Computed values

KCaI2Br (P1) was studied in evGW0@r2SCAN, where its calculated band gap equals 6.62 eV.

IrRh2 intermetallic (I4/mmm, No. 139) was studied in TM, where its calculated band gap equals 0.00 eV.

the tantalum molybdenum carbide TaMoC2 (P-6, No. 174) (in the TaNbC2 lattice) was studied in r²SCAN, where its calculated band gap equals 0.00 eV.

the potassium indium hydride K2InH5 (P4/mmm, No. 123) was studied in vdW-DF3-opt1, where its calculated band gap equals 1.02 eV.

Within PBEsol0, Ag2PbSiS2Se2 (C2, No. 5) is found to have a calculated band gap of 2.05 eV.

Within HSE06, the calcium sulfide CaS (P63/mmc, No. 194) (+0.5% uniaxial deformation along [11-20]) is found to have a calculated band gap of 3.64 eV. In experiments on unstrained CaS (Fm-3m), the band gap is 4.41 eV.

the magnesium zinc oxide Mg2ZnO3 (Immm, No. 71) was studied in HSE06, where its calculated band gap equals 4.72 eV.

Hf2MnRu intermetallic (Fm-3m, No. 225) was studied in LDA, where its calculated band gap equals 0.00 eV.